Simulation summary

According to LAK on r2SCAN geometries, an H atom (neighbours Zn at 1.80 Å (which has 3 O), Ga at 1.84 Å (4 O), In at 2.13 Å (5 O); nearest O at 2.54 and 2.66 Å) at an O vacancy holding one H (charge +1; as H on metal; the missing O was bonded to 1 In, 1 Ga and 1 Zn; nearest metals Ga at 1.8 Å, Zn at 1.9 Å, In at 2.2 Å, Zn at 3.2 Å and Ga at 3.2 Å) in InGaZnO4 (amorphous, quench rate = 270 K/ps) (remark: such values missed their lab check, which had only other elements; a learned potential made the glass) has a ²H quadrupolar coupling constant (C_Q) of -0.038 MHz and an asymmetry ηQ of the quadrupole coupling tensor of 0.59.